A B substitutional on C (next to 2 Ta and 4 Ti) in TaTi$_3$C$_4$ in No. 221 (1 in 16) was studied in N12, where its mean density of states in a window of roughly ±0.4 eV centred on E$_F$ equals 0.249 states/eV per atom.
Within HISS, IrRhIn2 in P4/mmm is found to have a mean density of states in a window of roughly ±0.4 eV centred on E$_F$ of 0.307 states/eV per atom.
Within r2SCAN, the (110) surface of Cs2Pd3S4 in Fmmm (10.8 Å film) is found to have a mean NN distance of 2.573 angstrom and a shortest interatomic distance of 2.283 angstrom.
Within SevenNet-0 (machine-learned potential), neutral interstitial O in YCu$_3$O$_4$ in No. 223 (32-atom cell, from the pure elements) is found to have a formation energy E$_f$ of 1.49 eV.
MgIn$_2$SiO$_6$ in No. 87 was studied in WC, where its ΔE$_f$ equals -2.05 eV/atom.
Within r2SCAN, a Ni substitutional on Pt in PdPtSn in No. 189 (1 in 9) is found to have a length of lattice vector a of 7.266 angstrom, a unit cell dimension c of 3.381 angstrom, an average distance from the dopant site to its 12 nearest neighbors of 2.893 angstrom and a ΔV/V (per-atom volumes) of -1.095 %.
Sr$_4$TiCoO$_8$ in No. 65 was studied in PBEsol, where its mean density of states in a window of roughly ±0.4 eV centred on E$_F$ equals 0.320 states/eV per atom, its spin polarization ratio near the Fermi energy equals -71.47 % and its max. atomic spin moment m$_s$ equals 0.700 μB.
A Se substitutional on Br in NbBr$_2$I$_2$ in No. 71 (1 in 12) was studied in r2SCAN+D3(BJ), where its net magnetic moment of the simulation cell (spin only) equals 1 μB and its max. atomic spin moment m$_s$ equals 0.544 μB.